Calculated properties

We ran r2SCAN+rVV10 on a Hf atom (bonded to 4 Br, and to 4 O of the surface) of intact adsorbed HfBr4 on hydroxylated anatase TiO2(001), with 4.7 terminal OH per nm² (coverage 0.78 per nm²) (remark: the real surface's full reconstruction is left out) and found that its shortest bond length Hf-Br is 2.77 Å, its longest bond length Hf-Br is 2.87 Å, its shortest bond length Hf-O (to the surface) is 2.08 Å, its longest bond length Hf-O (to the surface) is 2.19 Å and its height above the adsorbate-free surface's top heavy atom is -0.4 Å.